{"compound": "AlRhS₃", "space_group": "R3c", "method": "r2SCAN+rVV10", "mass per unit volume [g/cm^3]": 4.51, "cohesion energy [eV/atom]": 4.68}
{"compound": "TiWO₅", "space_group": "P2₁/c", "method": "DFT-r2SCAN", "E_f [eV/atom]": -2.7}
{"compound": "La3Mn2C3", "space_group": "I4/mmm", "method": "DFT-r2SCAN", "bulk elastic modulus [GPa]": 87}
{"compound": "miguelromeroite (Mn₅(HAsO₄)₂(AsO₄)₂·4H₂O)", "system": "(100) face", "method": "r2SCAN+U", "surface energy σ [J m-2]": 0.6}
{"compound": "pre-perovskite PbTiO₃", "space_group": "I4/m", "method": "r2SCAN+rVV10", "mass per unit volume [g/cm^3]": 6.98, "ΔE vs. competing phases [meV atom⁻¹]": 21, "cohesion energy [eV/atom]": 5.89, "expt.": "PbTiO3 (P4mm): density 7.9 g/cm³ (single crystal)"}
{"compound": "Fe₂AlSb", "space_group": "P2₁", "method": "r2SCAN+rVV10", "E_f [eV/atom]": 0.1}
{"compound": "MgSi₃S₂", "space_group": "R3̄m", "method": "DFT-r2SCAN", "computed smallest valence-to-conduction band separation at the same k-point [eV]": 1.41}
{"compound": "Be₃₇Si₅P₂₆", "space_group": "C222", "method": "SCAN", "net magnetic moment μ [μB/atom]": 0.0}
{"compound": "RbNiO₂", "space_group": "Cmce", "method": "DFT-r2SCAN", "shear modulus [GPa]": 14, "Young's modulus [GPa]": 37}
{"compound": "As₄TeO₁₃", "space_group": "Imma", "method": "DFT-HSE06", "computed smallest valence-to-conduction band separation at the same k-point [eV]": 2.89, "computed SOC-corrected band gap [eV]": 2.58}
{"compound": "Bi₃AsTe₃", "space_group": "P2₁/m", "method": "r2SCAN+D4", "net magnetic moment μ [μB/atom]": 0.0}
{"compound": "Al₂SnO₅", "space_group": "P2/m", "method": "r2SCAN+rVV10", "net magnetic moment μ [μB/atom]": 0.0}
{"compound": "Ni₂Pd₃", "space_group": "P3̄m1", "method": "DFT-r2SCAN", "V/N [Å3/atom]": 14}
{"compound": "RbTiCdAs₂", "space_group": "Imma", "method": "DFT-r2SCAN", "E_f [eV/atom]": -0.7}
{"compound": "ZrMnAs2", "space_group": "P-3m1", "system": "(10-12) surface", "method": "DFT-r2SCAN", "surface energy σ [J m-2]": 0.7}
{"compound": "Rb₃SiTe₃", "space_group": "C2/m", "method": "DFT-HSE06", "computed smallest valence-to-conduction band separation at the same k-point [eV]": 2.83}
{"compound": "CoAl₂", "space_group": "C2/m", "method": "DFT-r2SCAN", "V/N [Å3/atom]": 13}
{"compound": "Sc₂Ti₃IrO₁₂", "space_group": "P2/c", "method": "r2SCAN+U", "bulk elastic modulus [GPa]": 209}
{"compound": "Ni₅P₄", "space_group": "P3m1", "system": "(101̄1) face, no spin", "method": "DFT-r2SCAN", "surface energy σ [J m-2]": 0.8}
{"compound": "ordered In₀.₂₅Al₀.₇₅N", "space_group": "Pna2₁", "method": "DFT-r2SCAN", "V/N [Å3/atom]": 11}
{"compound": "Ni₈ZnSi₂", "space_group": "Immm", "method": "DFT-r2SCAN", "mass per unit volume [g/cm^3]": 8.13, "ΔE vs. competing phases [meV atom⁻¹]": 48, "cohesion energy [eV/atom]": 4.68, "density of states at the Fermi level [per eV per atom]": 0.55}
{"compound": "BiAl₃Te₃", "space_group": "C222₁", "system": "light: 520, lifetime: 1, gap: HSE06, bands: semilocal", "method": "a photovoltaic cell's simulation (drift-diffusion, with HSE06's gap and AMSET on r2SCAN's bands)", "monochromatic cell efficiency η at 520 nm [%]": 39.1, "open-circuit voltage under 520 nm laser illumination [V]": 1.12, "zero-bias spectral responsivity (SR) at a laser wavelength of 520 nm [mA/W]": 412, "FF under 520 nm laser irradiation [%]": 85}
{"compound": "Mo₃Co", "space_group": "Pm3̄n", "method": "DFT-r2SCAN", "E_f [eV/atom]": 0.1}
{"compound": "Ag₅BiSeS₃", "space_group": "P2₁", "method": "r2SCAN+rVV10", "V/N [Å3/atom]": 21}
{"compound": "SrSi9", "space_group": "R-3m", "method": "DFT-r2SCAN", "mass per unit volume [g/cm^3]": 2.67, "cohesion energy [eV/atom]": 4.49, "density of states at the Fermi level [per eV per atom]": 0.048}
{"compound": "Cu₃ScO₆", "space_group": "C2/c", "method": "DFT-r2SCAN", "mass per unit volume [g/cm^3]": 5.28, "cohesion energy [eV/atom]": 4.63}
{"compound": "Re₅B₇", "space_group": "P6̄m2", "system": "no spin", "method": "DFT-r2SCAN", "V/N [Å3/atom]": 10}
{"compound": "Ca₃Al₂As₄", "space_group": "C2/m", "method": "r2SCAN+rVV10", "V/N [Å3/atom]": 24}
{"compound": "CsRbPbSn", "space_group": "C2/c", "method": "r2SCAN+rVV10", "shear modulus [GPa]": 5, "Young's modulus [GPa]": 14}
{"compound": "LuCo", "space_group": "I4₁/amd", "method": "DFT-r2SCAN", "net magnetic moment μ [μB/atom]": 0.0}
{"compound": "Ti₂SiO₆", "space_group": "P3̄1m", "method": "DFT-r2SCAN", "bulk elastic modulus [GPa]": 275}
{"compound": "W₃CrPt₈", "space_group": "Pmmm", "system": "double counting: fixed, bands: r2scan, kelvin: 600", "method": "r2SCAN+DMFT at 600 K with a fixed double counting", "magnetic-ion contribution to the states at the poorer edge of the DMFT gap (0 if there is no gap or a wide band sets it) [%]": 0.00}